First-principles data

[HSE06] BaCu2Ga5 (space group Immm), (010) slab, 14.2 Å film: E_vac − EF = 3.91 eV
[r²SCAN] VPdS2 (space group P-6m2), (11-20) slab, 9.2 Å film: mean nearest-neighbor separation = 2.272 Å, separation of the film's two opposite outermost atomic planes = 8.017 Å, minimum atomic pair distance r_min = 2.199 Å
[vdW-DF2] CaAg5 (space group F-43m), neutral Ag vacancy (VAg) (16-fold site), 24-atom cell (remark: doubtful: a label or description may not fit the structure that was computed): electronic DOS in a window of about ±0.4 eV centered on the Fermi energy = 0.388 states/eV per atom
[PBEsol] CoPt2Cu2 (space group R-3m), (10-11) slab, 4.6 Å film: surface formation energy = 2.10 J m-2
[vdW-DF2] PbSnO3 (space group C2/m), (100) surface, 12.6 Å film (remark: doubtful: it includes the strain energy of another functional's geometry): surface formation energy = 0.41 J m-2
[r2SCAN+rVV10] Al4Si4TeSe3 (space group Pm): formation energy per atom = -0.50 eV atom⁻¹
[HSE06] In6AlAs4Sb3 (space group R3m): calculated E_LUMO − E_HOMO = 0.040 eV
[mBEEF] Ag2InSnTe4 (space group I-42m), Sn-site Ti (TiSn), 1 in 4 (remark: doubtful: it includes the strain energy of another functional's geometry): substitutional energy = -1.16 eV